DFT results

crystal	system	theory	remark	mean net Bader charge on interlayer W [e]	mean net Bader charge on interlayer N [e]
fcc Rh(111) / ~10 Å melt-quenched W<sub>2</sub>N / fcc Rh(111) junction	lowest total energy of 3 small trial structures, bottom layer first, close-packed directions parallel, both leads aligned with one another	r2SCAN meta-GGA	a learned potential made the glass	0.91	-1.52